Calculated properties

[SG4] monoclinic RuTi3Zr2N6 (space group C2/m, No. 12) (remark: doubtful: it includes the strain energy of another functional's geometry): formation energy = -1.40 eV per atom
[HSE06] monoclinic Cd8Mg2S6Te3Se (space group Pm, No. 6): formation energy = -0.76 eV per atom
[rVV10] Mo2S2SeTe (space group R3m): formation energy = -0.64 eV per atom
[PBEsol] rhombohedral CaSrPI (space group R3m, No. 160): formation energy = -1.51 eV per atom